crystal & space group & case & theory & remark & isotropic ²⁷Al hyperfine coupling a [MHz] & axial ²⁷Al hyperfine coupling b (A∥ = a + 2b) [MHz] \\
\hline
α-Al2O3 & R-3c & Ta on Al's site, charge +1, spin 1/2, about C1 symmetry, nucleus: Al with 6 O at 1.82 to 2.01 Å, 2.87 Å from the atom with the most spin & hybrid DFT (HSE06) & the isotropic part lacks core polarization & 14.8 & 0.64 \\
2H-AlN & - & pair made of calcium incorporated on the aluminum sublattice and calcium incorporated on the aluminum sublattice (Ca_{Al}–Ca_{Al}), charge +1, spin 3/2, about C1 symmetry, nucleus: Al with 4 N at 1.86 to 1.89 Å, 1.86 Å from the atom with the most spin & r2SCAN on HSE06 geometries & the ground state is unsure; the isotropic part lacks core polarization & -9.45 & 0.23 \\